Computed values

| crystal | space group | case | theory | remark | result |
|---|---|---|---|---|---|
| amorphous oxide of Ga and Zn in the atomic ratio 1:1 | - | Ga atom (bonded to 4 O at 1.82 to 1.87 Å), defect-free, melt-quenched sample 7 | r2SCAN with semicore states | such values missed their lab check; a learned potential made the glass | nuclear quadrupole coupling constant C_Q of ⁷¹Ga 9.5 MHz |
| hydroxylated monoclinic HfO2(-111), with 2.3 terminal OH, 2.3 bridging OH and 2.3 H2O per nm² | - | O atom (bonded to C, and to Hf of the surface) of intact adsorbed HCOOH, coverage 0.76 per nm² | PBEsol ΔSCF on r2SCAN+rVV10 geometries | its lab check passed, but had no case like this; at best metastable, as a reacted form is lower | EB(O 1s) (adsorbate-free surface E_vac = 0, calibrated to one experimental line) 537.39 eV; O 1s binding energy shift relative to the substrate peak 2.51 eV |
| 0.5 ML O(3-fold hollow)/Mo(110)-(2×1) | - | C atom (bonded to H, 2 C and Ru; one of 4 alike) of intact adsorbed tricarbonyl(1,3-cyclohexadiene)ruthenium, coverage 0.89 × 10¹⁴ cm⁻² | r2SCAN+rVV10 | a bond of the surface opens | height z (z = 0 at the top heavy atom of the adsorbate-free surface) 3.4 Å |
| O vacancy with added 2 H near the interface of SiO2 on Si(001) (model 3) | - | 5.6 Å into the a-SiO2 from interface 1 | HSE | one site in one model; the passivant doesn't stay bonded at the defect; its rebonding leaves an atom further out short of a bond; the defect moves or rebonds away from this site | total spin magnetisation in charge state +3 1 μB; Hirshfeld spin population of the most spin-polarized atom, Si, charge state +3 0.50 μB |
| amorphous indium gallium zinc oxide with an atomic ratio of In:Ga:Zn = 2:1:2 | - | In atom (bonded to 5 O; 2.71 Å from the defect) at interstitial H (charge +1; as a hydroxyl; nearest metals In at 2.6 Å, In at 2.7 Å, Ga at 2.7 Å, In at 2.8 Å and In at 3.0 Å) | r²SCAN | such values missed their lab check, which had only other elements; a learned potential made the glass; the sign means little, as η is near 1 | nuclear quadrupole interaction constant C_Q(¹¹⁵In) 165 MHz; asymmetry parameter η of the electric field gradient tensor 0.91 |
| 3C-SiC | F-43m | Co on Si's site, 3C polytype, charge -2, spin 3/2, about Td symmetry, nucleus: C with 4 Si at 1.88 to 1.89 Å, 5.66 Å from the atom with the most spin, mean of 4 alike | HSE | - | ¹³C hyperfine A-tensor eigenvalue closest to zero 0.29 MHz; principal ¹³C hyperfine coupling constant of intermediate magnitude 0.29 MHz; ¹³C hyperfine principal value Azz (largest in magnitude) 0.55 MHz; core-polarization correction to the ¹³C Fermi-contact hyperfine coupling 0.00 MHz |
| ZnSnO3 glass | - | reaction Sn-O + NH3 → Sn-NH2 + H-O of one molecule with one Sn-O bond, at a representative 2.06 Å Sn–O bond, with the attacked Sn coordinated by 6 O, and the leaving O by 2 Zn and 2 Sn at 91°, 98° and 104° to that bond | r2SCAN+rVV10 | a learned potential made the glass; other bonds change too; the attacked bond doesn't fully break; includes a lasting rearrangement of the glass | ZPVE contribution to the reaction energy ΔEr (w.r.t. the gas-phase reactant and guest-free glass) 0.15 eV |
| bare Ru(0001) | - | band of the Ti-N stretch of N bonded to two C and Ti (one mode per cell) at the reacting site after the step Ti(NMe2)4 → Ti(NMe2)3* + NMe2*, 1.0 nm² cell | GGA-PBEsol | the product may have lower forms | bond length averaged over the stretching bonds 1.926 Å |